First-principles data

CuFe2Sr3O8 [Pmmm] was studied in WC, where its average DOS within approximately ±0.4 eV of the Fermi level equals 0.248 states/eV per atom, its electron spin polarization in an energy window around E_F equals -34.69 % and its max. atomic spin moment m_s equals 3.003 Bohr magnetons.

CdNa4As2 [R-3m] (+2.4% biaxial strain in the (0001) plane, other dimensions held) was studied in TASK, where its electron effective mass m* equals 0.26 m₀.

Within HSE06, Cs2UO2Cl4 (cesium uranyl tetrachloride) [C2/m] (+2.25% biaxial strain in the (001) plane) is found to have a computed bandgap of 4.2 eV.

Within SevenNet-0 (machine-learned potential), BiIn2Cu3 [Amm2] (remark: without LO-TO splitting) is found to have a top zone-centre optical mode of 182 cm-1.

Within HSE06, NiAs-type zirconium monotelluride (remark: doubtful) is found to have an average band velocity magnitude at E_F of 4.463 10⁵ m/s.

Within HSE06, ordered Mg0.5Zn0.5Bi2Se4 [R3m] (on the lattice of MgZnIn4Se8) is found to have a computed direct gap E_g,dir of 0.827 eV.

Within PET-OMAD-S (machine-learned potential), CdCu2Sc3 [P4/mmm] is found to have a c44 of 54.52 GPa, a Poisson's ratio (Voigt–Reuss–Hill average) of 0.293, a longitudinal sound velocity v_l (polycrystalline) of 4.826 km/s, a polycrystalline transverse sound velocity of 2.613 km/s and a Debye temperature from elastic wave velocities of 331.0 K.

RhCo2Nb3 [Cm] (at 3 GPa) was studied in vdW-DF-C09, where its average DOS within approximately ±0.4 eV of the Fermi level equals 1.068 states/eV per atom.